With HSE06 + one-dimensional multiphonon theory, we obtain for a B_i center in zinc-blende SiGe (F-43m, cubic) (an ordered alloy, net spin 0 μB at charge +1 and 1 μB at charge 0, in a metastable form at charge +1) (remark: one charge is never the lowest (negative U); from an extrapolated curve; such values missed their lab check badly, and real capture can be far faster) a hole capture cross-section σp at 300 K via direct multiphonon emission, defect charge q = 0 before capture of 7.5e-17 cm², a hole capture cross-section σp at 150 K via direct multiphonon emission, defect charge q = 0 before capture of 4.7e-18 cm², a hole capture cross-section σp at 450 K via direct multiphonon emission, defect charge q = 0 before capture of 2e-16 cm², a hole capture coefficient Cp at 300 K by direct multiphonon capture, initial charge state 0 of 1.3e-09 cm³/s and a thermal activation energy of σp near 300 K, hole capture by the defect in charge state 0 of 0.08 eV. With r2SCAN + one-dimensional multiphonon theory with HSE06 coupling, we obtain for a Rh_i center in monoclinic HfO2 (P2_1/c, monoclinic) (net spin 1 μB at charge 0 and 0 μB at charge -1) (remark: one charge is never the lowest (negative U); one vibration describes it poorly; such values missed their lab check badly, and real capture can be far faster) an electron capture cross section by direct multiphonon emission at 300 K for the defect in charge state 0 of 1.3e-15 cm². Calculations on S on O's site in InGaZnO4 (P2/m) (with its cations ordered, on the O site with 3 In + 1 Zn neighbours at a mean 2.12 Å, net spin 0 μB at charge +4 and 1 μB at charge +3) with DD-r2SCAN + one-dimensional multiphonon theory with HSE06 coupling (remark: it has rearranged away from the named sites; one charge is never the lowest (negative U); an unsure charge correction; from an extrapolated curve; other routes probably dominate; such values missed their lab check badly, and real capture can be far faster) yield an electron capture cross section by direct multiphonon emission at 300 K for the defect in charge state +4 of 5.2e-15 cm². With HISS + one-dimensional multiphonon theory with HSE06 coupling, we obtain for P on O's site in alpha-quartz SiO2 (P3221) (net spin 1 μB at charge 0 and 0 μB at charge -1) (remark: depends on where the coupling is taken; such values missed their lab check badly, and real capture can be far faster) an electron capture cross section by direct multiphonon emission at 300 K for the defect in charge state 0 of 1.8e-23 cm². Calculations on a V_O center in monoclinic ZrO2 (P2_1/c, monoclinic) (on the O site with 4 Zr neighbours at a mean 2.21 Å, net spin 0 μB at charge 0 and 1 μB at charge -1) with HISS + one-dimensional multiphonon theory with HSE06 coupling (remark: from an extrapolated curve; near or past the s-wave limit, so it only shows fast capture; such values missed their lab check badly, and real capture can be far faster) yield an electron capture cross section by direct multiphonon emission at 300 K for the defect in charge state 0 of 1e-14 cm². With HSE06 + one-dimensional multiphonon theory, we obtain for a P_Al center in α-Al2O3 (net spin 1 μB at charge +1 and 0 μB at charge 0) (remark: one charge is never the lowest (negative U); other routes probably dominate; such values missed their lab check badly, and real capture can be far faster) an electron capture cross section by direct multiphonon emission at 300 K for the defect in charge state +1 of 4.2e-17 cm², an electron capture cross section by direct multiphonon emission at 150 K for the defect in charge state +1 of 4.5e-17 cm², an electron capture cross section by direct multiphonon emission at 450 K for the defect in charge state +1 of 7.6e-17 cm², an electron trapping coefficient at 300 K via direct multiphonon emission, trap charge state +1 prior to capture of 7.9e-10 cm³/s and an Ea of the electron capture cross section around 300 K, defect initially in charge state +1 of 0.02 eV. Calculations on Ni on Al's site in wurtzite AlN (P63mc) (net spin 3 μB at charge 0 and 2 μB at charge -1) with r2SCAN + one-dimensional multiphonon theory with HSE06 coupling (remark: other routes probably dominate; such values missed their lab check badly, and real capture can be far faster) yield a hole capture cross-section σp at 300 K via direct multiphonon emission, defect charge q = -1 before capture of 2.8e-21 cm². Calculations on interstitial B in diamond cubic Si (Fd-3m) (net spin 0 μB at charge +1 and 1 μB at charge 0) with DD-r2SCAN + one-dimensional multiphonon theory with HSE06 coupling (remark: one charge is never the lowest (negative U); the carrier changes its orbital on the way; such values missed their lab check badly, and real capture can be far faster) yield a hole capture cross-section σp at 300 K via direct multiphonon emission, defect charge q = 0 before capture of 2.9e-16 cm². Calculations on B on Ga's site next to a vacancy of Ga in wurtzite GaN (P63mc) (net spin 1 μB at charge -2 and 0 μB at charge -3) with r2SCAN + one-dimensional multiphonon theory with HSE06 coupling (remark: other routes probably dominate; such values missed their lab check badly, and real capture can be far faster) yield an electron capture cross section by direct multiphonon emission at 300 K for the defect in charge state -2 of 9.6e-24 cm². With r2SCAN + one-dimensional multiphonon theory with HSE06 coupling, we obtain for Mn on Si's site in beta-Si3N4 (P63/m) (net spin 4 μB at charge -1 and 5 μB at charge -2) (remark: from an extrapolated curve; other routes probably dominate; such values missed their lab check badly, and real capture can be far faster) a hole capture cross-section σp at 300 K via direct multiphonon emission, defect charge q = -2 before capture of 1.3e-22 cm². With DD-r2SCAN + one-dimensional multiphonon theory with HSE06 coupling, we obtain for a Cu_In center in bixbyite In2O3 (Ia-3, cubic) (on the In site with 6 O neighbours at a mean 2.19 Å, net spin 2 μB at charge 0 and 1 μB at charge -1, in a metastable form at charge 0) (remark: the host also self-traps holes; from an extrapolated curve; other routes probably dominate; near or past the s-wave limit, so it only shows fast capture; such values missed their lab check badly, and real capture can be far faster) a hole capture cross-section σp at 300 K via direct multiphonon emission, defect charge q = -1 before capture of 9.4e-17 cm². Calculations on Pt on Si's site in 4H-SiC (P63mc) (on the hexagonal site of Si, net spin 2 μB at charge 0 and 3 μB at charge -1) with r2SCAN + one-dimensional multiphonon theory with HSE06 coupling (remark: the spin is unsure; other routes probably dominate; such values missed their lab check badly, and real capture can be far faster) yield an electron capture cross section by direct multiphonon emission at 300 K for the defect in charge state 0 of 1.6e-19 cm². With r2SCAN + one-dimensional multiphonon theory with HSE06 coupling, we obtain for a Pt_Hf center in ZrHfO4 (Pc, monoclinic) (net spin 0 μB at charge -2 and 1 μB at charge -3, in a metastable form at charge -2) (remark: it has rearranged away from the named sites; one charge is never the lowest (negative U); the carrier changes its orbital on the way; from an extrapolated curve; other routes probably dominate; such values missed their lab check badly, and real capture can be far faster) an electron capture cross section by direct multiphonon emission at 300 K for the defect in charge state -2 of 8.5e-20 cm². Calculations on the V_O-V_O associate in wurtzite ZnO (P6_3mc, hexagonal) (net spin 0 μB at charge +2 and 1 μB at charge +1) with r2SCAN + one-dimensional multiphonon theory with HSE06 coupling (remark: one charge is never the lowest (negative U); from an extrapolated curve; near or past the s-wave limit, so it only shows fast capture; such values missed their lab check badly, and real capture can be far faster) yield an electron capture cross section by direct multiphonon emission at 300 K for the defect in charge state +2 of 7.2e-15 cm².